Computed values

Q: What does DFT (PBEsol) give for As1 Cd2 Rb1 Se1 in I4̄m2?
A: The mean atomic volume is 33 Å3/atom.

Task: estimate the rev-vdW-DF2 result for Mo4 Se4 Te6 Ti1 in P3m1.
Answer: mass per unit volume 7.149 g/cm3, avg. NN distance r_NN 2.660 Å, a-axis lattice constant 3.469 Å, unit-cell parameter c 33.73 Å and mean distance d_avg of the 6 nearest atoms from the Mo site 2.660 Å

Q: What does DFT (PBE) give for Al1 Mn8 Nb3 in P3m1 (biaxially strained by -1% in the (0001) plane)?
A: The calculated band gap is 0.0 eV.

Task: estimate the SevenNet-0 (machine-learned potential) result for Hf1 O5 W1 in I4mm.
Answer: mean atomic volume 20 Å3/atom

Task: estimate the DFT (PBEsol) result for La2 S1 Se2 in P6̄m2.
Answer: calculated minimum vertical band gap 1.510 eV

Task: estimate the r2SCAN+rVV10 result for CaSnO2 in P4mm (remark: doubtful).
Answer: directionally averaged hole effective mass (harmonic mean) 1.129 m_e

Task: estimate the HSE06@PBE result for Ga2 Ge1 O7 Si1 in Cm (lattice fixed to that of In₂GeSiO₇).
Answer: calculated minimum vertical band gap 2.991 eV

Q: What does DFT (PBEsol) give for Cd3 Mg4 O7 in Imm2 (+1% [010] uniaxial strain)?
A: The effective mass of electrons is 0.24 m_e.

When unstrained Mo2 S3 (monoclinic, P21/m) is measured, the density is 5.806 g/cm³ (calculated from unit cell, X-ray).
Q: What does DFT (PBE) give for Mo2 S3 in P2₁/m (biaxially strained by -2.4% in the (100) plane)?
A: The a-axis lattice constant is 6.243 Å, the lattice constant b is 3.129 Å, the unit-cell parameter c is 8.461 Å, the mass per unit volume is 5.922 g/cm3, the avg. NN distance r_NN is 2.385 Å and the minimum first-shell distance around Mo is 2.336 Å.

Q: What does DFT (PBEsol) give for Sn3GeO8 in C2/m (-3% biaxial strain in the (001) plane)?
A: The effective mass of electrons is 0.22 m_e.

Q: What does SCAN give for Mg1 O2 Sn1 in P3m1 (lattice fixed to that of MgZnO₂)?
A: The density of states within about 0.4 eV of the Fermi energy is 0.132 states/eV per atom.

Task: estimate the DFT (PBEsol) result for NaTaO3 in R3c.
Answer: bulk elastic modulus 137 GPa